Calculated properties

DFT (r2SCAN) gives an O atom (bonded to 2 In and 2 Zn; 3.61 Å from the defect) at interstitial H (charge -1; as a hydroxyl; nearest metals Ga at 2.5 Å, In at 2.7 Å, Zn at 3.0 Å, In at 3.4 Å and In at 3.5 Å) in amorphous InGaZnO₄ generated with a cooling rate of 270 K/ps (remark: such values missed their lab check; a learned potential made the glass; it may ionize in a larger cell; metals trap two of the electrons, and in HSE06 such forms are almost never as stable as charge +1) a ¹⁷O quadrupolar coupling constant C_Q of -1.18 MHz and an asymmetry parameter of the nuclear quadrupole interaction of 0.67.
DFT (r2SCAN) gives an O atom (bonded to 1 In and 2 Ga at 1.81 to 2.16 Å) in amorphous indium gallium zinc oxide with an atomic ratio of In:Ga:Zn = 2:1:1 (pristine, quenched model 2) (remark: such values missed their lab check; a learned potential made the glass) a ¹⁷O quadrupolar coupling constant C_Q of -4.93 MHz and an asymmetry parameter of the nuclear quadrupole interaction of 0.87.
DFT (r2SCAN) predicts that an O atom (bonded to 1 In, 1 Ga and 1 Zn; 2.85 Å from the defect) at an O vacancy holding one H (charge -1; as H on metal; the missing O was bonded to 2 In and 1 Ga; nearest metals Ga at 1.8 Å, In at 2.2 Å, In at 2.4 Å, Ga at 3.4 Å and Zn at 3.5 Å) in amorphous indium gallium zinc oxide with an atomic ratio of In:Ga:Zn = 3:1:2 (remark: such values missed their lab check; a learned potential made the glass; it may ionize in a larger cell; metals trap two of the electrons, and in HSE06 such forms are almost never as stable as charge +1) has a ¹⁷O quadrupolar coupling constant C_Q of 5.20 MHz and an asymmetry parameter of the nuclear quadrupole interaction of 0.25.
HSE06 on r2SCAN geometries gives an O atom (neighbours Zn at 1.94 Å (which has 4 O), In at 2.13 Å (5 O), In at 2.27 Å (4 O), In at 2.38 Å (5 O); 3.78 Å from the defect) at an O vacancy (charge 0; the missing O was bonded to 2 In and 1 Ga; nearest metals In at 2.0 Å, In at 2.4 Å, Ga at 2.6 Å, Zn at 3.1 Å and In at 3.8 Å) in amorphous indium gallium zinc oxide with an atomic ratio of In:Ga:Zn = 1:1:2 (remark: such values missed their lab check; a learned potential made the glass) a ¹⁷O quadrupolar coupling constant C_Q of 2.27 MHz and an asymmetry parameter of the nuclear quadrupole interaction of 0.54.
DFT (r2SCAN) gives an O atom (bonded to 2 Ga and 2 Zn; to 2 Ga and 1 Zn without the defect; 2.66 Å from the defect) at an O vacancy holding two H (charge 0; as two H on metals; the missing O was bonded to 2 Ga and 1 Zn; nearest metals Ga at 1.8 Å, Zn at 2.0 Å, Zn at 2.5 Å, Zn at 2.6 Å and Zn at 3.5 Å) in amorphous gallium-zinc oxide (1:2 Ga:Zn) (remark: such values missed their lab check; a learned potential made the glass; includes a lasting rearrangement of the glass) a ¹⁷O quadrupolar coupling constant C_Q of 3.75 MHz and an asymmetry parameter of the nuclear quadrupole interaction of 0.64.
DFT (r2SCAN) gives an O atom (bonded to 2 In and 1 Zn; to 2 In and 2 Zn without the defect; 2.22 Å from the defect) at an O vacancy (charge +2; the missing O was bonded to 3 In and 1 Zn; nearest metals In at 2.0 Å, In at 2.2 Å, In at 2.6 Å, Zn at 2.8 Å and Zn at 2.9 Å) in amorphous indium-zinc oxide (1:3 In:Zn) (remark: such values missed their lab check; a learned potential made the glass; includes a lasting rearrangement of the glass) a ¹⁷O quadrupolar coupling constant C_Q of 2.67 MHz and an asymmetry parameter of the nuclear quadrupole interaction of 0.87.
LAK on r2SCAN geometries predicts that an O atom (bonded to 1 In, 1 Ga and 1 Zn; 3.48 Å from the defect) at interstitial H (charge +1; as a hydroxyl; nearest metals Zn at 2.5 Å, Zn at 2.6 Å, In at 2.7 Å, In at 3.0 Å and Zn at 3.3 Å) in amorphous In-Ga-Zn oxide (In:Ga:Zn = 5:1:6) (remark: such values missed their lab check; a learned potential made the glass) has a ¹⁷O quadrupolar coupling constant C_Q of 3.44 MHz.
DFT (r2SCAN) predicts that an O atom (bonded to 1 In and 3 Zn; 3.00 Å from the defect) at interstitial H (charge +1; as a hydroxyl; nearest metals Zn at 2.2 Å, Zn at 2.6 Å, In at 2.6 Å, In at 2.7 Å and In at 2.8 Å) in amorphous In-Ga-Zn oxide (In:Ga:Zn = 4:2:3) (remark: such values missed their lab check; a learned potential made the glass) has a ¹⁷O quadrupolar coupling constant C_Q of 2.32 MHz and an asymmetry parameter of the nuclear quadrupole interaction of 0.76.
LAK on r2SCAN geometries predicts that an O atom (bonded to 3 In and 1 Ga at 1.85 to 2.42 Å) in amorphous In-Ga-Zn oxide (In:Ga:Zn = 10:1:1) (defect-free, quenched sample 4) (remark: such values missed their lab check; a learned potential made the glass) has a ¹⁷O quadrupolar coupling constant C_Q of -2.25 MHz.